crystal & space group & system & method & closest fluorine–hafnium distance, charge state +1 [Å] & closest fluorine–hafnium distance, charge state -1 [Å] \\
\hline
HfO2 & Pca21 & interstitial F & HSE & 2.05 & 2.16 \\